Simulation summary

Within r2SCAN, the neutral V_La defect (17-fold site) in La2RhPtZn4 (No. 38) (32-atom host supercell) is found to have a density of states within about 0.4 eV of the Fermi level of 0.476 states/eV per atom.
Y2ZnO4 (C2/m) was studied in HISS, where its calculated widest gap near the Fermi level equals 5.492 eV and its calculated gap between filled and empty levels equals 5.492 eV.
The (001) surface of Ca3Zn2Si4 (No. 12) (16.2 Å slab) was studied in HSE06, where its density of states within about 0.2 eV of the Fermi level equals 0.321 states/eV per atom.
Within r2SCAN, the neutral V_In defect (next to 4 In and 8 Sn) in In3Sn5 (No. 47) (32-atom simulation cell, Sn-rich chemical potentials) (remark: doubtful: it includes the strain energy of another functional's geometry) is found to have a formation energy of 0.49 eV.
Within HSE06, the Ca_Sr defect in antiperovskite Sr3SnO (No. 221) (1 of 24 replaced) is found to have a substitution energy of -0.06 eV.
Within r2SCAN, ScTiSnN (P63mc) is found to have a density of states within about 0.2 eV of the Fermi level of 0.469 states/eV per atom.
Within PET-MAD-S 1.6+D3(BJ) (machine-learned potential), the Nb_Hf defect in HfZr2S6 (No. 148) (1 of 4 replaced) is found to have a substitution energy of 2.06 eV.
The N_O defect (next to 1 Ge and 2 Ti) in TiGeO4 (No. 47) (1 of 24 replaced) was studied in HSE06, where its calculated widest gap near the Fermi level equals 2.614 eV, its calculated gap between filled and empty levels equals 2.614 eV, its net spin moment of the cell equals 1 μB and its largest spin moment on one atom equals 0.690 μB.
The Bi_W defect (site 2 of 3) in NbW3Se4Te4 (No. 156) (1 of 9 replaced) was studied in rVV10, where its density of states within about 0.4 eV of the Fermi level equals 0.419 states/eV per atom.
Within r2SCAN-L, VNi3 (No. 194) (remark: doubtful: it includes the strain energy of another functional's geometry) is found to have a formation energy of -0.21 eV/atom.
The neutral Ne_i defect in BaNi3Zn2 (No. 191) (36-atom host supercell) was studied in r2SCAN, where its largest shift of a host atom equals 1.274 Å.
Within optB86b-vdW, Ir2Pt6GeSi7 (Pm) is found to have a density of states within about 0.4 eV of the Fermi level of 0.218 states/eV per atom.
NiAl3 (Pmmm) was studied in r2SCAN, where its lattice constant a equals 2.783 Å, its lattice constant b equals 3.627 Å and its lattice constant c equals 5.446 Å.
Within HSE06, the (110) surface of NbNiCuAl (No. 216) (6.3 Å slab) is found to have a calculated band gap of 0.00 eV.
Within r2SCAN, Sn2HgO2Cl2 (No. 12) is found to have a formation energy of -1.05 eV/atom.
Ba2GeO2Te2 (No. 11) was studied in PBEsol, where its electron effective mass equals 0.23 m_e.
Within TASK, the neutral V_N defect (next to 1 Nb and 5 Ti) in HfTi4NbN6 (No. 6) (24-atom host supercell) is found to have a density of states within about 0.4 eV of the Fermi level of 0.391 states/eV per atom.
The Ag_In defect in zinc-blende indium monoarsenide (No. 216) (1 of 16 replaced) was studied in HSE06, where its calculated widest gap near the Fermi level equals 0.231 eV and its calculated gap between filled and empty levels equals 0.000 eV. Measurements on undoped InAs (zinc blende, F-43m) find a band gap of 0.36 eV.
The (10-10) surface of In3Se (No. 166) (3.4 Å slab) was studied in HISS, where its calculated band gap equals 0.00 eV.
The (311) surface of cuprite red copper oxide (6.4 Å slab) was studied in PBEsol, where its calculated band gap equals 0.61 eV. Measurements on bulk Cu2O (Pn-3m) find a band gap of 2.1 eV (298 K).
Within BEEF-vdW, V3MnGa2C2 (No. 156) (remark: doubtful: it includes the strain energy of another functional's geometry) is found to have a formation energy of -0.41 eV/atom.
A neutral Bi-on-Ag antisite (site 5 of 7) in AuAg14Bi (Amm2) (32-atom cell) was studied in r2SCAN, where its density of states within about 0.4 eV of the Fermi level equals 0.256 states/eV per atom.
Sc3ZnAl3Si2 (No. 189) was studied in r2SCAN, where its volume equals 17.1 Å³/atom.
Within optB86b-vdW, the Bi_Zr defect in ordered Hf0.75Zr0.25O2 (No. 121) (1 of 5 replaced) is found to have a net spin moment of the cell of 0.989 μB and a largest spin moment on one atom of 0.160 μB.